First-principles data

Formula, Case, Theory, Remark, Result
"dimerized Si(100) slab (2×1 reconstruction, one terminal H per dimer atom)", "band of the bend of CH bonded to two C (mixed with the C-C stretch of CH bonded to two C; the highest in wavenumber of 7 such; one mode per cell) at the reacting site after the step Si-H* + CoCp2 → Si-C5H5* + CoH(C5H5), lateral cell size 1.2 nm²", r²SCAN+rVV10, not checked against measurements; the product may have lower forms, out-of-plane IR intensity per cell 0.1 km/mol
bare Ru(0001) surface, "band of the skeletal bend at O bonded to Al, C and Ru (mixed with the skeletal bend at Al bonded to C, O and three Ru; rock of CH3 bonded to C; the lower in wavenumber of 2 such; one mode per cell) at the reacting site after the step AlMe2(OiPr) → AlMe(OiPr)* + Me*, lateral cell size 1.0 nm²", GGA-PBEsol, not checked against measurements; the product may have lower forms, out-of-plane IR intensity per cell 1.5 km/mol
amorphous SiO2 with 4.1 OH per nm², "band of the O-H stretch of weakly hydrogen-bonded OH bonded to Si (mixed with the O-H stretch of hydrogen-bonded OH bonded to Si; one mode per cell) at the reacting site before the step O-H* + O-Si(nPr)Cl2* → (O)2Si(nPr)Cl* + HCl (earlier: Si(nPr)Cl3 binds at O-H and loses Cl as HCl), 1.5 nm² cell", GGA-PBEsol, "not checked against measurements; one small patch, and a learned potential made the glass; rough, from few k-points", IR intensity per cell summed over both in-plane directions 630 km/mol
a-InGaZnO₄ (6.9 OH/nm²), "band of the symmetric Sn-C stretch of CH3 bonded to Sn (one mode per cell) at the reacting site after the step O-SnMe3* + H2O → O-SnMe2(OH)* + CH4 (earlier: SnMe4 binds at O-H and loses Me as CH4), lateral cell size 1.2 nm²", GGA-PBEsol, "not checked against measurements; one small patch, and a learned potential made the glass; another conformer than in r2SCAN+rVV10; the product may have lower forms", out-of-plane IR intensity per cell 4.0 km/mol